Simulation summary

rearranged, otherwise bare β-Si3N4(0001) slab with H adatoms at an areal density of 18.7 nm⁻², 1.50 nm² slab cell
functional: r²SCAN+rVV10
remark: a rebuilt layer, which a real surface needn't reach
highest occupied level of the slab's upper half (relative to vacuum): -5.36 eV
lowest unoccupied level of the slab's upper half (relative to vacuum): -0.66 eV

α-quartz SiO2(10-10) with 7.6 vicinal silanols per nm², after adsorbing 6.1 HF per nm², 1.31 nm² slab cell
functional: r²SCAN+rVV10
highest occupied level of the slab's upper half (relative to vacuum): -8.09 eV
lowest unoccupied level of the slab's upper half (relative to vacuum): -1.60 eV

a rearranged form of amorphous Al2O3 with OH, after adsorbing 1.8 HF per nm², 1.11 nm² cell
functional: r²SCAN+rVV10
remark: a rebuilt layer, which a real surface needn't reach; one patch of a glass that a learned potential made
highest occupied level of the slab's upper half (relative to vacuum): -6.74 eV
lowest unoccupied level of the slab's upper half (relative to vacuum): -2.00 eV

diamond(111) surface, 1 ML H (one per top C atom), 0.88 nm² slab cell
functional: r²SCAN+rVV10
highest occupied level of the slab's upper half (relative to vacuum): -3.81 eV
lowest unoccupied level of the slab's upper half (relative to vacuum): -0.70 eV

Ge(100)-(2×1) with each dimer capped by two H, one per atom, plus 18.8 adsorbed O per nm², 1.28 nm² slab cell
functional: HSE06//r²SCAN+rVV10
remark: a rebuilt layer, which a real surface needn't reach; r2SCAN+rVV10 missed its lab check on level shifts
highest occupied level of the slab's upper half (relative to vacuum): -6.73 eV
lowest unoccupied level of the slab's upper half (relative to vacuum): -4.98 eV

GaN(10-10) with 6.1 × 10¹⁴ OH cm⁻² replaced by Cl, starting from one OH per top Ga and one H per top N, 0.99 nm² slab cell
functional: r²SCAN+rVV10
highest occupied level of the slab's upper half (relative to vacuum): -7.07 eV
lowest unoccupied level of the slab's upper half (relative to vacuum): -4.81 eV